C3H6N2O in I41/a by r²SCAN+rVV10 → density 1.55 g/cm3
BaAgIn2Sn in Imm2 by r²SCAN → density 6.91 g/cm3
Ba3Fe2ScO8 in P2/c by r²SCAN+U → density 5.27 g/cm3
Pt2AuSi4 in R-3m by r²SCAN (remark: elastically unstable) → density 9.99 g/cm3
Mo3Te2Se4 in P-6m2 by r²SCAN+rVV10 → density 6.93 g/cm3
Ba2MnSbSe5 in Cmc21 by r²SCAN+rVV10 → density 5.38 g/cm3
La12Ru3In2 in I4/mmm by r²SCAN → density 6.77 g/cm3
Nd2Sb in I4/mmm by r²SCAN+rVV10 → density 7.45 g/cm3
La4IrAu in P21/m by r²SCAN → density 8.53 g/cm3
La6CuTe2 in P-62m by r²SCAN+rVV10 → density 6.88 g/cm3
VNi4Pd3 in I4/mmm by r²SCAN → density 10.1 g/cm3
SnTaNbO6 in Cm by r²SCAN → density 6.06 g/cm3
SnGe2Te3 in Immm by r²SCAN+rVV10 → density 6.38 g/cm3
NH4K5Zn4Sn5S17 in I-4m2 by r²SCAN+rVV10 → density 3.01 g/cm3
Hf4ZnIn2 in Cmmm by r²SCAN → density 11.1 g/cm3
TiV2Ir in Ama2 by r²SCAN → density 10.1 g/cm3